Simulation summary

At the rev-vdW-DF2 level, the band of the antisymmetric Mo-Cl stretch of Cl bonded to Mo (one mode per cell) at the reacting site after the step O-MoCl4* + NH3 → O-MoCl3(NH2)* + HCl (earlier: MoCl5 binds at O-H and loses Cl as HCl) on α-cristobalite SiO$_2$(101) slab bearing 4.9 single silanols (≡Si-OH) per square nanometer of surface (in-plane cell area of 1.6 nm²) (remark: not checked against measurements; the product may have lower forms) shows an IR band intensity per simulation cell (electric field along the surface normal) of 0.4 km/mol.
According to rev-vdW-DF2, the band of the Si-H stretch of SiH bonded to three Si (5 modes per cell) at the reacting site before the step Si-H* + Hf(NEtMe)4 → Si-Hf(NEtMe)3* + HNEtMe on Si(111), with one H on each top Si atom (1.2 nm² cell) (remark: not checked against measurements) has an IR band intensity per simulation cell (electric field along the surface normal) of 76 km/mol.